DFT results

compound & space group & system & theory & remark & result & observed \\
\hline
Ni$_2$PdPtFe$_2$ & P4/mmm & - & PBEsol+SOC & - & DOS within ~0.2 eV of E$_F$ 1.144 states/eV per atom; maximum site-projected spin moment 2.826 μ_B; maximum absolute local orbital moment 0.063 μ_B & - \\
RhLaBa$_2$ & P4/nmm & (100) surface, 10.2 Å thick layer & HSE & doubtful: it includes the strain energy of another functional's geometry & surface energy per unit area 0.55 J/m^2 & - \\
Au$_3$MgBa$_2$Ge$_4$ & P$\bar{4}$m2 & substitutional gallium on the germanium site (GaGe) (site 1 of 3), 1 in every 16 substituted & r²SCAN & - & cell parameter a 4.570 Å; c-axis lattice parameter 11.04 Å; average nearest-neighbor distance at the 4-coordinate dopant site 2.652 Å; relative change in volume per atom -0.030 % & - \\
MgCd6HgTe8 & P1 & neutral Hg interstitial, 32-atom cell, from the pure elements & PET-OMAD-S (machine-learned potential) & - & formation energy E$_f$ 1.15 eV & - \\
AlGa$_4$InP$_6$ & C2 & substitutional cadmium on the indium site (CdIn), 1 in every 4 substituted & r²SCAN & - & cell parameter a 5.531 Å; b 16.56 Å; c-axis lattice parameter 5.531 Å; average nearest-neighbor distance at the 4-coordinate dopant site 2.509 Å; relative change in volume per atom -0.155 % & - \\
VMoWSe$_6$ & Cm & free-standing 2D crystal, 1 monolayer & r²SCAN+D3(BJ) & - & net spin moment 0.11 μ_B/atom & - \\
Ni$_2$PtPdFe$_2$Co$_2$ & P2/m & - & PET-OMat-S (machine-learned potential) & - & volume 12.4 Å³ per atom & - \\
ordered Ga$_{0.75}$Al$_{0.25}$P & P$\bar{1}$ & neutral antisite aluminum on the phosphorus sublattice (AlP) (site 1 of 4), 32-atom supercell & r²SCAN & - & avg. 1NN radial relaxation around the defect (+ outward, − inward) 0.157 Å; maximum change in position of a host atom 0.179 Å & - \\
PdSO$_4$ (palladium sulfate) & C2/c & substitutional hydrogen on the oxygen site (HO) (site 2 of 2), 1 in every 32 substituted & GGA-PBEsol & - & substitution energy E$_{sub}$ 2.83 eV & - \\
Y$_2$MnNi$_3$Ga$_4$ & P-4m2, No. 115 & - & r²SCAN & - & DOS within ~0.4 eV of E$_F$ 0.626 states/eV per atom; spin polarisation near the Fermi level -1.75 %; maximum site-projected spin moment 3.764 μ_B & - \\
Hf2SnS3Se3 & P3m1 & In substituting for Sn, 1 in 4 & GGA-PBEsol & doubtful & total spin magnetic moment of the cell 0.000 μ_B; maximum site-projected spin moment 0.000 μ_B & - \\
Rh$_2$Cr & Cmcm & - & r²SCAN+rVV10 & - & DOS within ~0.2 eV of E$_F$ 0.839 states/eV per atom & - \\
AuPd$_3$La$_2$As$_4$ & C222 & substitutional zirconium on the lanthanum site (ZrLa), 1 in every 6 substituted & HSE & - & substitution energy E$_{sub}$ 2.97 eV & - \\
Ce$_2$S$_3$ (cerium sesquisulfide) & - & (001) surface slab, about 8 Å thick, with tellurium in place of the outermost sulfur & PBEsol+SOC & - & calculated VBM–CBM gap 0.00 eV & - \\
alpha-cristobalite SiO2 & P41212 & C substituting for O, 12.5% C & HSE & - & calculated widest gap in the density of states around E$_F$ 3.756 eV; calculated HOMO-LUMO energy gap ΔE$_{HL}$ 3.756 eV; total spin magnetic moment of the cell 2 μ_B; maximum site-projected spin moment 1.031 μ_B & undoped SiO2 (phase not stated): band gap = 8.6 eV (bulk) \\
Zn$_5$La$_4$Ca & P4/mmm & (110) surface, 5.2 Å thick layer & HSE & doubtful: it includes the strain energy of another functional's geometry & surface energy per unit area 0.84 J/m^2 & - \\
YSc$_2$CBi & P2/m & - & r²SCAN & - & cell parameter a 4.594 Å; b 4.595 Å; c-axis lattice parameter 4.903 Å & - \\
Al$_5$Au$_7$ & C2/m & substitutional silicon on the aluminum site (SiAl) (12-fold site), 1 in every 15 substituted & HSE & - & substitution energy E$_{sub}$ 1.12 eV & - \\
CuRhV$_6$ & Pm$\bar{3}$ & neutral interstitial oxygen (O$_{\mathrm{i}}$), 32-site supercell, all Δμ = 0 relative to the elemental phases & HSE & doubtful: it includes the strain energy of another functional's geometry & formation energy E$_f$ -1.62 eV & - \\
FeCo3Ni3 & R3m & (11-20) surface, 6.1 Å film & r²SCAN & - & DOS within ~0.2 eV of E$_F$ 0.818 states/eV per atom; spin polarisation near the Fermi level -68.65 %; maximum site-projected spin moment 3.236 μ_B & - \\
Ti$_3$Hf$_4$C$_2$N$_5$ & R3m & substitutional phosphorus on the nitrogen site (PN) (site 2 of 5), 6.67% P-doped & HSE & - & DOS within ~0.4 eV of E$_F$ 0.252 states/eV per atom & - \\
Ca2Pt2In & C2/c & (100) surface, 19.3 Å film & r²SCAN & - & nearest-neighbor distance averaged over all atoms 2.777 Å; film thickness (nucleus to nucleus) 17.74 Å; shortest nearest-neighbor distance 2.619 Å & - \\
TiMo3 & P21/m & (010) surface, 4.4 Å film & r²SCAN & - & calculated VBM–CBM gap 0.00 eV & - \\
ordered Mg$_{0.5}$Cd$_{0.5}$S & Pmc2$_1$ & (010) surface, 14.1 Å thick layer & HSE & - & calculated VBM–CBM gap 3.29 eV & - \\
ordered Sn$_{0.25}$Ge$_{0.75}$ & R3m & - & r²SCAN & - & DOS within ~0.4 eV of E$_F$ 0.055 states/eV per atom & - \\
AlBa$_3$N$_3$ & P6$_3$/m & - & vdW-DF-cx & - & calculated widest gap in the density of states around E$_F$ 0.318 eV; calculated HOMO-LUMO energy gap ΔE$_{HL}$ 0.318 eV & - \\
AlRbSe$_2$ & Ama2 & - & r²SCAN & doubtful & directional harmonic mean hole mass ⟨1/m$_h$*⟩⁻¹ 1.942 mₑ & - \\
Fe$_6$B$_2$Ge & Immm & - & r²SCAN & - & DOS within ~0.4 eV of E$_F$ 0.609 states/eV per atom; spin polarisation near the Fermi level -35.25 %; maximum site-projected spin moment 2.483 μ_B & - \\
AlGa$_3$Ag & P6$_3$mc & - & HSE & - & calculated VBM–CBM gap 0.00 eV & - \\
CuSr$_2$P$_2$O$_8$ & C2/m & - & GGA-PBEsol & not the ground state & maximum site-projected spin moment 0.623 μ_B & - \\
In$_3$PdIrTi$_3$ & P$\bar{6}$ & - & r²SCAN & - & cell parameter a 7.358 Å; c-axis lattice parameter 3.057 Å & - \\
W$_4$Ti$_3$ & R$\bar{3}$m & - & EAM (force field) & - & K$_0$ 184 GPa & - \\